DFT results

Calculations on a free-standing 2D crystal of Sn3V2O8 (tin vanadium oxide) (space group No. 5) (1 layer thick) with rev-vdW-DF2 yield a nearest-neighbor distance averaged over all atoms of 1.824 Å, a vertical height h between the lowest and highest atoms of 4.943 Å, an a-axis length of 6.431 Å and a b-axis length of 9.711 Å. With DFT (PBEsol), we obtain for a (0001) film of Cu2Al3 (about 10 Å thick, with Ir for the outermost Al) a nearest-neighbor distance averaged over all atoms of 2.421 Å, a vertical height h between the lowest and highest atoms of 8.579 Å and a shortest interatomic distance between a substituted site and the remainder of the film of 2.423 Å. Calculations on the (11-20) Ta2W2CN3 surface (space group No. 156) (slab thickness = 5.8 Å) with DFT (PBEsol) yield a nearest-neighbor distance averaged over all atoms of 2.080 Å, a slab thickness between the outermost nuclei of 4.256 Å and a closest atom–atom distance of 2.020 Å. With DFT (PBEsol), we obtain for the (11-20) surface of TiP (space group P63/mmc) (3.5 Å film) a nearest-neighbor distance averaged over all atoms of 2.378 Å, a slab thickness between the outermost nuclei of 2.295 Å and a closest atom–atom distance of 2.377 Å. Calculations on the (11-20) surface of AgInTe2 (silver indium telluride) (space group No. 160) (slab thickness = 4.6 Å) with DFT (PBEsol) yield a nearest-neighbor distance averaged over all atoms of 2.712 Å, a slab thickness between the outermost nuclei of 3.268 Å and a closest atom–atom distance of 2.685 Å. With r2SCAN meta-GGA, we obtain for the (100) Zn3SSe2 surface (space group No. 36) (slab thickness = 17.6 Å) a nearest-neighbor distance averaged over all atoms of 2.362 Å, a slab thickness between the outermost nuclei of 16.04 Å and a closest atom–atom distance of 2.305 Å. Calculations on the (11-20) surface of MnNiTe2 (manganese nickel telluride) (space group No. 166) (slab thickness = 3.8 Å) with DFT (PBEsol) (remark: doubtful) yield a nearest-neighbor distance averaged over all atoms of 2.509 Å, a slab thickness between the outermost nuclei of 2.592 Å and a closest atom–atom distance of 2.483 Å. Calculations on the (010) Ga2S2Se surface (space group No. 9) (slab thickness = 13.1 Å) with DFT (PBEsol) yield a nearest-neighbor distance averaged over all atoms of 2.313 Å, a slab thickness between the outermost nuclei of 11.95 Å and a closest atom–atom distance of 2.228 Å. With DFT (PBEsol), we obtain for a sheet of PbS a nearest-neighbor distance averaged over all atoms of 2.772 Å, a vertical height h between the lowest and highest atoms of 2.422 Å and an average distance between S and its 4 nearest neighbours of 2.772 Å. Calculations on the (11-20) wurtzite AlSb surface (slab thickness = 8.7 Å) with r2SCAN meta-GGA yield a nearest-neighbor distance averaged over all atoms of 2.646 Å, a slab thickness between the outermost nuclei of 7.020 Å and a closest atom–atom distance of 2.626 Å. With DFT (PBEsol), we obtain for the (10-10) hexagonal PtPb surface (slab thickness = 11.2 Å) a nearest-neighbor distance averaged over all atoms of 2.756 Å, a slab thickness between the outermost nuclei of 9.698 Å and a closest atom–atom distance of 2.709 Å. With DFT (PBEsol), we obtain for the (100) surface of Ag-Cu-Sn compound Ag2CuSn (space group No. 31) (slab thickness = 6.9 Å) a nearest-neighbor distance averaged over all atoms of 2.789 Å, a slab thickness between the outermost nuclei of 4.941 Å and a closest atom–atom distance of 2.734 Å. With DFT (PBE), we obtain for the (11-20) surface of Mg2HgZn2Te5 (magnesium mercury zinc telluride) (space group No. 160) (slab thickness = 4.5 Å) a nearest-neighbor distance averaged over all atoms of 2.668 Å, a slab thickness between the outermost nuclei of 3.029 Å and a closest atom–atom distance of 2.595 Å. Calculations on a (0001)-oriented film of Co-Ni compound CoNi2 (approx. thickness: 12 Å, orientation: {111} (parent cubic basis), substitution: Ru for outermost Ni) with DFT (PBEsol) yield a nearest-neighbor distance averaged over all atoms of 2.447 Å, a vertical height h between the lowest and highest atoms of 10.16 Å and a shortest interatomic distance between a substituted site and the remainder of the film of 2.513 Å. Calculations on the (110) surface of Ta2O5 (tantalum oxide) (space group No. 65) (slab thickness = 3.7 Å) with DFT (PBE) yield a nearest-neighbor distance averaged over all atoms of 1.897 Å, a slab thickness between the outermost nuclei of 2.338 Å and a closest atom–atom distance of 1.827 Å. Calculations on the (110) surface of VFeSb (space group F-43m) (8.2 Å film) with DFT (PBE) (remark: doubtful) yield a nearest-neighbor distance averaged over all atoms of 2.406 Å, a slab thickness between the outermost nuclei of 6.667 Å and a closest atom–atom distance of 2.318 Å.